DFT results

1. InGeTe<sub>3</sub> (P-31m): r²SCAN+rVV10 bulk elastic modulus 27 GPa